DFT results

* strontium titanium trioxide in Pm-3m, cubic perovskite structure, in tension along [100], other stresses relaxed: PBEsol (remark: not checked against measurements; in r2SCAN the structure is unstable, or nearly so, even before it's strained; earlier instabilities weren't tested) engineering strain corresponding to the ideal tensile strength 22.5 %
* the gas-phase ion-pair formation e⁻ + YO → Y⁺ + O⁻ + e⁻: CCSD(T)//ωB97X-D3(BJ) (remark: not checked against measurements; a ground state's spin is unsure) thermochemical threshold at 0 K 11.87 eV
* amorphous In-Ga-Zn-O (In:Ga:Zn = 2:1:1), O atom (neighbours Ga at 1.88 Å (which has 5 O), In at 2.07 Å (6 O), In at 2.20 Å (6 O)), defect-free, quenched sample 1, 1 eV broadening, energy scale calibrated to ZnO's measured peak: r2SCAN with half a core hole (remark: not checked against measurements; a learned potential made the glass) X-ray absorption cross-section σ at O K-edge peak 1 of 4 1.25 Mb, cross section at the 2nd of 4 maxima in the O K-edge NEXAFS 0.72 Mb, oxygen K-edge X-ray absorption cross section at peak 3 of 4 0.72 Mb, cross section at the 4th of 4 maxima in the O K-edge XANES 0.73 Mb
* diamond cubic Si in Fd-3m, N on Si's site, charge -1, N relaxed off the site, no free-carrier scattering, 1e20 defects/cm³: r2SCAN + T-matrix and Boltzmann transport (remark: this method missed its lab check on dopants that give free carriers) κL reduction at 300 K 57 %, additional thermal resistivity at 300 K 8.1 m K/kW
* Nb2N in P-31m, Ag migration by the vacancy mechanism, on Nb's site, paired with a vacancy of Nb: optB86b-vdW on r2SCAN geometries (remark: the same calculation in r2SCAN missed its lab check) diffusion activation energy at constant vacancy concentration 2.95 eV
* LiAl3 in Pm-3m, Al randomly substituted for Li, 5.8 per 100 lattice sites, or 23% of the Li sites: r2SCAN on PBEsol geometries N(EF) 0.34 states/(eV atom)
* Mo deposition on a Mo(110) substrate by thermal ALD with sequential exposures to Mo(η6-ethylbenzene)2 and N2H4, doses: 10 Pa for 2 s then 100 Pa for 10 s, with 5 s purges, PhEt: ethylbenzene: a mean-field microkinetic model on optB88-vdW//rev-vdW-DF2 (worse than guessing on published processes) (remark: this model missed its lab check; the model has no sink for the precursor's carbon, so any that stays limits growth; saturation is unsure, as dense layers rebuild the surface; no growth of Mo, with solid MoC favoured; that may be false, as this functional puts deposition too far uphill) net Mo loading per cycle at T = 400 °C 0.046 atoms/nm²
* calcium difluoride in Fm-3m, B_F center, in the growth that favours it most, with chemical potentials relative to the elements of -0.58 eV for B and -6.36 eV for F: r2SCAN with HSE06 band edges (remark: not checked against measurements) formation energy at the VBM for charge state +2 -6.47 eV, formation energy at the VBM for charge state +1 -0.48 eV, formation energy at the VBM for charge state 0 5.82 eV, formation energy at the VBM for charge state -1 12.72 eV, formation energy at the VBM for charge state -2 21.62 eV
* α-cristobalite SiO2(101) surface with 4.9 single silanol groups per nm², band of the Si-O stretch of OH bonded to Hf and Si (mixed with the motion of the slab's own bonds; one mode per cell) at the reacting site after the step Hf-O-H* + ZrCl4 → Hf-O-ZrCl3* + HCl (earlier: HfCl4 binds at O-H and loses Cl as HCl, then H2O replaces the grafted group's Cl with OH, releasing HCl (three times)), 1.6 nm² cell: rev-vdW-DF2 (remark: such values missed their lab check in r2SCAN+rVV10; the product may have lower forms; less sure, as it couples to atoms that were held) wave number (harmonic) 787 cm-1
* low-density non-crystalline InGaZnO4 (mass density 5.53 g/cm³), O atom (bonded to 3 In; 3.27 Å from the defect) at interstitial H (charge -1; as H on metal; nearest metals Zn at 1.6 Å, Ga at 2.0 Å, Zn at 3.0 Å, Zn at 3.1 Å and In at 3.2 Å): r2SCAN (remark: not checked against measurements; a learned potential made the glass; usually not the lowest form at this charge; without the cell's charged background, about 0.2 eV higher per unit of positive charge; with the core hole its sign may differ) initial-state ΔBE(O 1s) vs. the O mean in the defect-free film -0.37 eV, O 1s binding energy shift in the initial-state approximation, relative to the same atom without the defect -0.12 eV
* N on S's site in free-standing monolayer 1T-HfS2: r2SCAN+rVV10 (remark: depends on the cell's size; such values missed their lab check) (1+/0) CTL above the VBM -0.71 eV, (1+/0) CTL below the CBM 2.33 eV, CTL (+1/0) w.r.t. vacuum -7.42 eV
* gaseous SnF2Cl, name: chlorodifluorotin: binary-encounter-Bethe (BEB) theory on Hartree-Fock orbitals with an ωB97M-V threshold maximum total electron ionization cross section σ_max 7.69 Å²
* a free-standing (111) film of 5 cation layers cut from polar orthorhombic (Pca21) Hf0.5Zr0.5O2, polar axis c, Hf and Zr in alternate planes, with 2 × (F⁻ added on the positive face and O replaced by F on the negative face) per 45 Å² cell: r2SCAN+rVV10 (remark: not checked against measurements; it may have no barrier to the lower form; only metastable) mean M–(μ_3-O) bond distance on the face with negative bound charge 2.15 Å, mean Bader charge qB of oxygen with 3 cation neighbours at the negatively polarised face -1.33 e, mean M–(μ_4-O) bond distance on the face with negative bound charge 2.18 Å, mean Bader charge qB of oxygen with 4 cation neighbours at the negatively polarised face -1.33 e
* threefold-coordinated Ge atom bonded to two Ge and one O, close to the GeO2/Ge(001) interface, 0.9 Å into the Ge from interface 1, total charge 0, reaction: Ge-H + H2O → Ge-OH + H2: HISS (remark: one path at one site in one model; an end point may not be fully relaxed; the products have a lower arrangement; not checked against measurements) final-state energy relative to the isolated neutral passivated site and gas-phase H2O 0.88 eV
* gaseous iPrCp, name: isopropylcyclopentadienyl radical: ωB97X-D3(BJ) q_Hirshfeld per CH3 group 0.02 e, minimum Hirshfeld charge on a single CH group -0.06 e, highest q_Hirshfeld among the CH groups 0.03 e, net Hirshfeld charge on the carbon atom carrying no hydrogen atoms 0.03 e, minimum Hirshfeld spin population of an individual CH3 moiety 0.00, max. Hirshfeld spin population per CH3 group 0.03
* 2H-aluminium nitride, B_i center: r2SCAN with HSE06 band edges (remark: a lower state may be missing) zero-phonon line energy E_ZPL for capture of an electron by the defect with charge +2 2.97 eV, lattice relaxation energy for electron capture by the +2 charge state 1.34 eV, luminescence band width at 300 K for capture of an electron by the defect with charge +2 0.78 eV
* the gas-phase reaction Nb2Cl10 → 2 NbCl5: ωB97M(2)//PBE0-D3(BJ) (remark: not checked against measurements) enthalpy of dissociation at 298 K 68.3 kJ/mol
* amorphous In-Ga-Zn-O (In:Ga:Zn = 2:1:2), Zn atom (neighbours O at 1.97, 1.97, 1.98 and 2.16 Å; nearest metal Ga at 2.69 Å; 2.2 Å from the defect) at an O vacancy (charge +2; the missing O was bonded to 1 Ga and 3 Zn; nearest metals Ga at 1.8 Å, Zn at 2.0 Å, Zn at 2.2 Å, Zn at 2.7 Å and In at 3.6 Å): r2SCAN ΔSCF (remark: not checked against measurements; a learned potential made the glass; without the cell's charged background, about 0.2 eV higher per unit of positive charge) Zn 2p XPS binding energy shift vs. the mean over Zn atoms in the defect-free film 0.49 eV
* gas-phase reaction Hf(N(CH3)2)3Cp + cyclo[OSiH2OSiH2] → Hf(OSiH2OSiH2N(CH3)2)(N(CH3)2)2Cp, second reactant: a molecular model of a siloxane ring of two Si; surface modeled: silica: ωB97X-D3(BJ) ΔS_rxn at 298 K and 1 bar -166.2 J/(mol K), ZPE correction to ΔH_rxn 7.2 kJ/mol
* wurtzite gallium mononitride, Ge_Ga–O_N, charge 0, Cs symmetry, local vibrational mode: the only one, in a phonon gap: r2SCAN (remark: its lab check passed, but had no case like this) Δω_harm (¹⁶O → ¹⁸O at the defect O) -3.2 cm-1
* 4H-carborundum in P6_3mc, Mg_Si center, on the 2a site with 4 C neighbours at a mean 1.88 Å: HSE06 (remark: a lower state may be missing) luminescence band width at 300 K for capture of an electron by the defect with charge -1 0.44 eV
* CH3CH(CH3)CH3(ads) on TiN(100) with N/Ti termination: r2SCAN+rVV10//rev-vdW-DF2 (remark: the same calculation in rev-vdW-DF2 missed its lab check on binding energies) ΔG_ads (harmonic approximation, 200 °C, 10 Pa) 0.60 eV, ΔG_ads (harmonic approximation, 300 °C, 10 Pa) 0.82 eV, ΔG_ads (harmonic approximation, 400 °C, 10 Pa) 1.03 eV
* Ni adatom on free-standing monolayer 2H-WS2: HSE06 (remark: a hybrid suits the metal reservoir poorly; not checked against measurements) E^f[D^0] with fcc Ni as the Ni reservoir 1.71 eV
* reaction cyclo[CH2CH2CH2CH2CH2CH]* → cyclo[CH2CH2CH2CH2CHCH]* + H* on Mo/N-terminated β-Mo2N(001): r2SCAN+rVV10//rev-vdW-DF2 (remark: the same calculation in rev-vdW-DF2 missed its lab check) energy barrier for the surface reaction from the adsorbed initial state 0.59 eV